{"formula": "In4Se3S", "sg": "Cm, monoclinic", "case": "two-dimensional crystal, thickness of 2 layers", "xc": "r2SCAN+D3(BJ)", "theoretical min. direct gap [eV]": 1.601}
{"formula": "HfPtS4", "sg": "P2/m", "case": "sheet, 1 layer", "xc": "PBE0@PBE", "theoretical min. direct gap [eV]": 2.693}